Calculated properties

Crystal & Functional & Excess of the smallest direct bandgap over the fundamental bandgap at the DD-r2SCANH level [eV] \\
\hline
alpha-NaFeO2-type KBiSe₂ & DD-r²SCANH with spin-orbit coupling & 0.28 \\